Calculated properties

1. SiBr3* on Mo(111): rev-vdW-DF2 (remark: this method missed its lab check) formation energy taking HBr(g), SiH4(g) and H2(g) as reference states -5.32 eV
2. reaction CCHC* → CHC* + C* on Ru(0001) precovered with 3.9 CO per nm², 1.02 nm² surface supercell: harmonic transition-state theory on RPBE//rev-vdW-DF2 lg(k_fwd/s⁻¹) at 200 °C 4.1, lg(k_fwd/s⁻¹) at 300 °C 5.7, lg(k_fwd/s⁻¹) at 400 °C 6.9, log10 of the reverse rate constant in s⁻¹ at 300 °C, per site at unit coverages 4.2
3. low-density amorphous InGaZnO4 (4.75 g/cm³), O atom (neighbours Ga at 1.83 Å (which has 3 O), Ga at 1.85 Å (4 O), In at 2.46 Å (5 O); 2.86 Å from the defect) at an O vacancy (charge +1; the missing O was bonded to 2 In, 1 Ga and 1 Zn; nearest metals Ga at 2.1 Å, In at 2.1 Å, Zn at 2.6 Å, In at 2.6 Å and Zn at 3.5 Å): r2SCAN (remark: not checked against measurements; a learned potential made the glass; this form is never the stable one in HSE06) Fermi contact coupling A_iso of ¹⁷O -64.1 MHz, smallest-magnitude principal value of the ¹⁷O hyperfine tensor -47.5 MHz, intermediate-magnitude principal value of the ¹⁷O hyperfine tensor -47.9 MHz, ¹⁷O hyperfine tensor eigenvalue of greatest magnitude -96.8 MHz
4. wz-Ga0.75Sc0.25N with a cation-site Lu concentration of 4.17%, zero pressure, single Ga34Sc12Lu2N48 SQS realization, lowest switching path found with all atoms free to move independently, 48 f.u.: PBEsol (remark: not checked against measurements) activation barrier for ferroelectric switching 82.1 meV per formula unit
5. TiN(001)–monoclinic HfO2(010)–TiN(001) sandwich structure, Ti atom (bonded to 1 H at 1.71 Å and 6 N at 2.11 to 2.17 Å; bonded to the added H; 2.1 Å into the electrode from the electrode's outer plane) at interstitial H (3.1 Å into the electrode from the electrode's outer plane) in a stack: LAK ΔSCF on r²SCAN geometries (remark: atoms' shifts narrowly missed their lab check; one small model of the interface; the stack has a lower, rebuilt form) Ti 2p binding energy shift with respect to the same atom without the defect -0.01 eV
6. HfO2, polar orthorhombic phase (Pca21), biaxially strained (+2%) (001) film, monodomain state, direction 1 the long axis and direction 3 the polar axis, with P measured from fluorite: r²SCAN+rVV10 (remark: not checked against measurements) d33,eff of a clamped film along the film normal -5.47 pm/V
7. clean (100) surface of silicon with p(2×2) ordering of buckled dimers, N atom (in C6H18N3Sn; bonded to 2 C and Sn, and to Si of the surface; one of 2 alike) of reacted Sn(NMe2)4 (split into C6H18N3Sn (on Si) and C2H6N (on Si)), θ = 0.85 nm⁻²: r²SCAN ΔSCF on r²SCAN+rVV10 geometries (remark: its lab check passed, but had no case like this; other products may be lower) N 1s binding energy (referenced to the vacuum level of the adsorbate-free surface, calibrated to one measured line) 404.34 eV
8. WSe2-MoSe2-WSe2 sandwich structure with AbA-CaC-AcA stacking order from bottom to top, stacking written from the bottom layer up, anion sites capitalized, lattice mismatch fully accommodated by strain: HSE06-D3(BJ) on r²SCAN+rVV10 geometries (remark: not checked against measurements) potential step (top vacuum minus bottom vacuum) 45.5 mV, 2D electric polarization along the upward surface normal 0.403 pC/m